## MgH2 [Cmce]
r2SCAN meta-GGA results
density: 1.22 g/cm³
energy above competing phases: 71 meV/atom
cohesive energy: 2.32 eV/atom
experiment: MgH2 (P42/mnm): density = 1.45 g/cm³, cohesive energy = 658.3 kJ/mol (298.15 K, atomisation enthalpy at 298 K)

## BiTe [R-3m]
r²SCAN+rVV10 results
density: 8.44 g/cm³
energy above competing phases: 235 meV/atom
cohesive energy: 2.52 eV/atom
states at Fermi level: 0.61 per eV per atom
experiment: BiTe (tsumoite, P-3m1): density = 8.16 g/cm³ (natural mineral, directly measured)

## ScMgNiGa2Al10 [No. 99]
r2SCAN meta-GGA results
density: 3.64 g/cm³
energy above competing phases: 42 meV/atom
cohesive energy: 3.69 eV/atom
states at Fermi level: 0.28 per eV per atom

## Sr2ReC2 [No. 62]
DFT (PBEsol) results
density: 6.31 g/cm³
states at Fermi level: 0.24 per eV per atom

## TaO2 [No. 12]
r²SCAN+rVV10 results
density: 10.36 g/cm³
energy above competing phases: 26 meV/atom
cohesive energy: 7.59 eV/atom
experiment: TaO2 (P42/mnm): density = 9950 kg/m³

## LiScZr4Pt4Sn5 [No. 160]
r2SCAN meta-GGA results
density: 9.22 g/cm³
cohesive energy: 5.47 eV/atom

## MgFe2AlN4 [No. 82]
r2SCAN meta-GGA results
density: 4.10 g/cm³
energy above competing phases: 112 meV/atom
cohesive energy: 4.79 eV/atom
states at Fermi level: 0.26 per eV per atom

## CoNi4Zn2Si8 [No. 87]
r2SCAN meta-GGA results
density: 5.49 g/cm³
energy above competing phases: 29 meV/atom
cohesive energy: 4.59 eV/atom
states at Fermi level: 0.29 per eV per atom